Simulation summary

Formula	Space group	System	Functional	Remark	Result
MgPbAsP	No. 24	-	PBEsol	-	Hill shear modulus 19.66 GPa; E_VRH 51.97 GPa; Poisson's ratio (Voigt–Reuss–Hill average) 0.322; polycrystalline longitudinal elastic wave velocity vl 3.833 km s⁻¹; polycrystalline transverse sound velocity 1.966 km s⁻¹; elastic-constant Debye temperature TD 217.1 K
BaAg2GaSn	No. 44	-	r2SCAN-L	doubtful: it includes the strain energy of another functional's geometry	E_f -0.36 eV/atom
CdGeN2	I-42d	-	r2SCAN	-	softest optical mode frequency at q = 0 (negative if unstable) 118.5 cm⁻¹
In3P2Sb	No. 115	-	r2SCAN	-	E_f -0.29 eV/atom
Ca2AgPtIn4	Amm2	-	PET-OMat-S (machine-learned potential)	-	E_f -0.52 eV/atom
MgNi2Ga	P4/mmm	-	PBEsol+DMFT	-	maximum long-time d-shell magnetic moment in the paramagnetic phase 0.064 μ_B; max. d-shell μ_inst 0.920 μ_B; quasiparticle mass renormalisation 1.247
LiHfPtTl	No. 216	-	PBEsol	-	K0 134 GPa
Sc2N	No. 141	-	WC	-	D(E) averaged from about 0.2 eV below to about 0.2 eV above EF 1.026 states/eV per atom
In3AlAs3P	R3m	-	PET-MAD-S 1.6 (machine-learned potential)	-	E_f -0.43 eV/atom
KCdSbBrCl5	No. 1	-	HSE06	-	E_f -1.24 eV/atom
MoWTe4	No. 187	1 + 1 superlattice	rVV10	-	K0 41 GPa
Hf3TaC	Pm-3m	-	SOGGA	-	D(E) averaged from about 0.2 eV below to about 0.2 eV above EF 0.920 states/eV per atom
Ti2VAg	No. 131	-	PBEsol	-	softest optical mode frequency at q = 0 (negative if unstable) 116.1 cm⁻¹
Mo2GaC MAX phase	No. 194	-	r2SCAN+rVV10	-	D(E) averaged from about 0.2 eV below to about 0.2 eV above EF 0.527 states/eV per atom
InSnSe3	No. 162	-	HSE12s	-	calculated electronic band gap 0.73 eV
BaInSb	No. 36	-	r2SCAN	doubtful	static k value 17.2